Simulation summary

- Al2Ca (Fd-3m), Al vacancy: RPBE (remark: the same calculation in r2SCAN missed its lab check on diffusion in compounds) effective defect formation energy in the stoichiometric compound at 300 °C 1.19 eV
- SiH3SiH2 adsorbed on Ir(111) precovered with 13.6 F per nm², 1.03 nm² cell: rev-vdW-DF2 Bader charge on the adsorbate (net) 1.04 e, ΔΦ_ads -1.25 eV, highest adsorbate normal-mode frequency (harmonic approximation) 2215 cm-1
- Sb-doped Si3Ge (P-4m2, 0.694% of Si sites substituted, 2.5×10²⁰ cm⁻³), ordered alloy, periodic array of neutral dopants, site beside 2 Si and 2 Ge, at the undoped r2SCAN lattice, site symmetry mm2, no spin-orbit coupling: TASK on r²SCAN geometries (remark: not checked against measurements; another form is close in energy, and other methods may prefer it; the sampled k-points may miss some valleys) Fermi level relative to the conduction band minimum 0.300 eV
- a-SiO2 functionalized with OH at 4.1 groups/nm², surface O atom (bonded to Si, and to Si of the adsorbate; 0.7 Å below the adsorbate-free surface's top heavy atom; one of 3 alike) beside the adsorbed product of the step O-H* + (O)2Si(SiCl3)Cl* → (O)3Si(SiCl3)* + HCl (earlier: Si2Cl6 binds at O-H and loses Cl as HCl, then the grafted group loses Cl as HCl to another O-H; SiCl3 = trichlorosilyl), coverage 0.69 per nm²: PBEsol ΔSCF on r²SCAN+rVV10 geometries (remark: its lab check passed, but had no case like this; one small patch, and a learned potential made the glass; the surface is metastable, as it has a lower form; the product may have lower forms) EB(O 1s) (adsorbate-free surface E_vac = 0, calibrated to one experimental line) 538.22 eV, ΔEB(O 1s) relative to the substrate line 0.05 eV
- TiO2:In,H (rutile, 1 In_Ti + 1 H_i in 8 f.u.), lowest arrangement found, stress-free, space group P1, the ideal rutile cell's axes a ≤ b, single domain at 0 K and fixed strain: r²SCAN+rVV10 with PBEsol's Born charges and ε∞ (remark: this method missed its lab check; undoped rutile TiO2 comes out much too soft) lowest principal static dielectric constant 44.7, second-largest eigenvalue of the total (electronic + ionic) dielectric tensor 72.9, static dielectric constant κ along the highest-permittivity principal axis 126
- amorphous oxide of In and Ga in the atomic ratio 3:1, In atom (bonded to 6 O; 4.00 Å from the defect) at an O vacancy holding one H (charge -1; as H on metal; the missing O was bonded to 2 In and 1 Ga; nearest metals In at 2.0 Å, In at 2.0 Å, In at 3.4 Å, In at 3.4 Å and In at 3.5 Å): DFT (r2SCAN) (remark: such values missed their lab check, which had only other elements; a learned potential made the glass; metals trap two of the electrons, and in HSE06 such forms are almost never as stable as charge +1) ¹¹⁵In quadrupole coupling C_Q (eQV_zz/h) 200 MHz, EFG asymmetry parameter η 0.57
- C (#227), O_C, charge +1, 1 unpaired electron, no free-carrier scattering: HSE06 (partly with r²SCAN force constants) + T-matrix and Boltzmann transport (remark: the same calculation in r2SCAN missed its lab check on dopants that give free carriers; leaves out scattering by the defect's spin or reorientation; from a small supercell, whose images affect the defect strongly) lattice thermal conductivity at room temperature for a defect concentration of 1 × 10¹⁷ cm⁻³ 2610 W m⁻¹ K⁻¹, lattice component of the thermal conductivity at room temperature with 1 × 10¹⁸ defects per cm³ 2520 W m⁻¹ K⁻¹, κph (T = 300 K, n_def = 1 × 10¹⁹ cm⁻³) 1980 W m⁻¹ K⁻¹, κph (T = 300 K, N_def = 1 × 10²⁰ cm⁻³) 1000 W m⁻¹ K⁻¹, lattice part of the thermal conductivity at room temperature with 1 × 10²¹ defects per cm³ 415 W m⁻¹ K⁻¹
- TaN (P-6m2), free-standing 1.3 nm thick (0001) film, 9 atomic layers, both faces Ta-terminated, 300 K, current along [11-20]: DFT (r2SCAN) (remark: not checked against measurements; magnetic here, unlike the bulk, perhaps spuriously; functionals differ widely on its moments; another spin state competes) ballistic Landauer conductance per width 6.42 G₀/nm, ballistic conductance per unit cross-sectional area 0.383 ×10¹⁵ S/m², bulk-normalized ballistic conductance per area 10.7, conductivity normalised by its bulk value at the same constant τ 10.4, G↑/(G↑ + G↓) in the ballistic limit (↑ = majority spin) 19 %